Computed values

Q: What does DFT-PBEsol give for Au (Fm-3m) (+1.5% biaxial strain in the (111) plane, other dimensions held)?
A: The extinction coefficient at 193 nm is 1.510.

Q: What does PET-MAD-S 1.6 (machine-learned potential) give for rhombohedral scandium indium sulfide (ScInS$_2$) (R-3m, #166)?
A: The elastic constant C44 is 22.27 GPa, the Poisson's ratio (Hill average) is 0.265, the longitudinal speed of sound in a polycrystal is 4.655 km/s, the transverse speed of sound in a polycrystal is 2.633 km/s and the elastic Debye temperature is 306.9 K.

Q: What does DFT-PBEsol give for orthorhombic Ta$_2$Ni$_5$Pd$_5$ intermetallic (Pmmm, #47)?
A: The volume is 13.2 Å³ per atom.

Q: What does PET-OMat-S (machine-learned potential) give for orthorhombic Co$_3$Pd$_4$Ni intermetallic (Pmm2, #25)?
A: The shear modulus (Hill average) is 56.28 GPa, the Young's modulus (Hill average) is 151.1 GPa, the Poisson's ratio (Hill average) is 0.343, the longitudinal speed of sound in a polycrystal is 4.768 km/s, the transverse speed of sound in a polycrystal is 2.333 km/s and the elastic Debye temperature is 329.5 K.